Computed values

compound & symmetry & system & functional & remark & result & experiment \\
\hline
Ga1 Nb1 O4 & I-4 & - & r2SCAN & - & calculated largest energy gap near the Fermi level 5.622 eV; calculated energy gap between occupied and unoccupied states 5.622 eV & - \\
Cu1 F4 Sr1 & I4/mcm & S substituting for F, 1-in-16 replacement & r2SCAN & - & calculated largest energy gap near the Fermi level 2.789 eV; calculated energy gap between occupied and unoccupied states 0.677 eV & - \\
chalcopyrite CuInS$_2$ & I-42d & Pt substituting for Cu, 10% Pt doping & HSE06 & - & calculated largest energy gap near the Fermi level 0.474 eV; calculated energy gap between occupied and unoccupied states 0.000 eV & undoped CuInS2 (chalcopyrite, I-42d): band gap 1.5 eV (298 K) \\
In1 O4 Rb2 Tl1 & P2/m & neutral In vacancy defect, 32 atoms/cell & HSE06 & - & calculated largest energy gap near the Fermi level 1.546 eV; calculated energy gap between occupied and unoccupied states 0.000 eV; total spin magnetic moment of the cell 3 μ_B; maximum local spin moment 0.302 μ_B & - \\
O3 Sn1 Sr1 & C222$_1$ & neutral O self-interstitial, 40 atoms/cell & r2SCAN+D3(BJ) & - & calculated largest energy gap near the Fermi level 2.544 eV; calculated energy gap between occupied and unoccupied states 2.544 eV & undoped O3 Sn1 Sr1 (perovskite, Pnma): optical gap 4.06 eV \\
Mg6 O8 Si1 & Fm-3m & neutral Si-on-Mg antisite, 60 atoms/cell & DD-RSH-CAM & doubtful & calculated largest energy gap near the Fermi level 4.769 eV & - \\
B1 Mg3 N3 & P6$_3$/mmc & Zn substituting for Mg (4-fold site), 16.7% Zn doping & evGW@r2SCAN & - & calculated largest energy gap near the Fermi level 3.279 eV; calculated energy gap between occupied and unoccupied states 3.279 eV & - \\
Br1 Cl3 Nb1 & C2/m & neutral interstitial Cu atom, 30 atoms/cell & r2SCAN+D3(BJ)-ATM & - & calculated largest energy gap near the Fermi level 0.559 eV; calculated energy gap between occupied and unoccupied states 0.559 eV & - \\
Br6 Cs2 Po1 & Fm-3m & In substituting for Po, 1-in-4 replacement & LDA & - & calculated largest energy gap near the Fermi level 1.935 eV; calculated energy gap between occupied and unoccupied states 0.000 eV & - \\
Hf1 S8 Sn2 Zr1 & C2/m & - & r2SCAN & - & calculated largest energy gap near the Fermi level 0.696 eV; calculated energy gap between occupied and unoccupied states 0.696 eV & - \\
Al1 Cd2 Li1 Se4 & I-4 & - & WC & - & calculated largest energy gap near the Fermi level 1.613 eV; calculated energy gap between occupied and unoccupied states 1.613 eV & - \\
As7 Ga8 Sb1 & Pm & Zn substituting for Ga (site 3 of 8), 1-in-16 replacement & HSE06 & - & calculated largest energy gap near the Fermi level 0.736 eV; calculated energy gap between occupied and unoccupied states 0.000 eV & - \\
Bi2 Br1 S4 Sc1 & C2/m & Cl substituting for Br, 1-in-6 replacement & HSE06 & - & calculated largest energy gap near the Fermi level 2.598 eV; calculated energy gap between occupied and unoccupied states 2.598 eV & - \\
RbLiCl2 & Cmcm & - & N12-SX & - & calculated largest energy gap near the Fermi level 6.526 eV; calculated energy gap between occupied and unoccupied states 6.526 eV & - \\
Zr12N15Br & R3 & - & SOGGA & - & calculated largest energy gap near the Fermi level 0.650 eV; calculated energy gap between occupied and unoccupied states 0.000 eV & - \\
Al2 Bi1 La1 O6 & R3 & neutral Bi-on-Al antisite (site 2 of 2), 40 atoms/cell & PBE0-1/3 & - & calculated largest energy gap near the Fermi level 4.031 eV; calculated energy gap between occupied and unoccupied states 4.031 eV & - \\